DFT results

DFT-r2SCAN predicts that Sc₂Ni₃Pd₃ [Pmmm, No. 47] has a total magnetic moment per atom of 0.12 μB/atom. r²SCAN+U predicts that Ba₄YFe₃O₁₂ [P1̄, No. 2] has a total magnetic moment per atom of 0.00 μB/atom. DFT-r2SCAN predicts that CoS2 [Pa-3] has a total magnetic moment per atom of 0.33 μB/atom. In the lab, CoS2 (Pa-3) shows a saturation moment per atom of 0.28 μB (pyrite). DFT-r2SCAN predicts that Ca₂NpHfN₄ [P2/m, No. 10] has a total magnetic moment per atom of 0.00 μB/atom.